DFT results

tetragonal RuNiGe2 [P4/mmm, no. 123], under +1.8% shear between [110] and [001] by r2SCAN => calculated VBM–CBM gap 0.0 eV
PbAl2HfO6 [P-3m1] by WC => calculated VBM–CBM gap 1.2 eV
8H-SiC by PBE => calculated VBM–CBM gap 1.8 eV; vs expt.: band gap = 2.86 eV (8H, indirect, exciton gap)
tetragonal Au2CdGeSe4 [I-42m, no. 121] by HSE03 => calculated VBM–CBM gap 0.0 eV
cubic InN [F-43m, no. 216] by PBE0 => calculated VBM–CBM gap 1.0 eV; vs expt.: band gap = 0.61 eV (zincblende, direct)
trigonal In3GaAl2N6 [P3m1, no. 156], P3m1-type order, 12% pairs of dissimilar atoms by PBE => calculated VBM–CBM gap 0.4 eV
orthorhombic InAuAl2P4 [Pmm2, no. 25] by AM05 => calculated VBM–CBM gap 0.0 eV
CdTe by PBEsol => calculated VBM–CBM gap 0.6 eV; vs expt.: band gap = 1.47 eV (zinc blende, 298 K)
ZnGa2S4 [P1] by r2SCAN => calculated VBM–CBM gap 2.1 eV
trigonal TaMoN2 [P-3m1, no. 164], using the VMoN2 cell parameters by r2SCAN => calculated VBM–CBM gap 0.0 eV
In2SeS [P3m1] by HSE06@PBE => calculated VBM–CBM gap 1.1 eV
tetragonal Ba2PbHf3O9 [P4/mmm, no. 123], at 5 GPa by LAK => calculated VBM–CBM gap 4.3 eV
TiS2, two-dimensional structure by HSE06 => calculated VBM–CBM gap 0.7 eV
orthorhombic ZrO2 [Pca2_1, no. 29], under biaxial strain of +0.5% in the (001) plane by PBE => calculated VBM–CBM gap 3.7 eV; vs expt.: unstrained ZrO2 (phase not stated): band gap = 5.8 eV
trigonal GaAlBN3 [P3m1, no. 156] by RPBE => calculated VBM–CBM gap 3.3 eV
Sc5InN6 [P4/mmm] by r2SCAN => calculated VBM–CBM gap 0.5 eV
orthorhombic WMoN2 [Pmm2, no. 25] by LDA (VWN) => calculated VBM–CBM gap 0.0 eV
CdPbP2 [P-4m2], at 2 GPa by HSEsol => calculated VBM–CBM gap 0.0 eV
double perovskite Cs2AgAsCl6 by PBE => calculated VBM–CBM gap 1.3 eV
trigonal In2Al5BN8 [P3m1, no. 156], at 4.5 GPa by HSE06@PBE => calculated VBM–CBM gap 2.1 eV
ZrMoTe8 [P422] by HSE06 => calculated VBM–CBM gap 0.0 eV
w-BN [P6_3mc, no. 186], -3% strain along [11-20], no Poisson relaxation by GW (G0W0 from PBE) => calculated VBM–CBM gap 6.4 eV; vs expt.: unstrained BN (h-BN, P63/mmc): band gap = 6.1 eV
rhombohedral Sc5Y2N7 [R-3m, no. 166] by PBE => calculated VBM–CBM gap 0.0 eV
WNbO4 [Cmmm], +4.5% biaxial strain in the (001) plane by PBE => calculated VBM–CBM gap 0.0 eV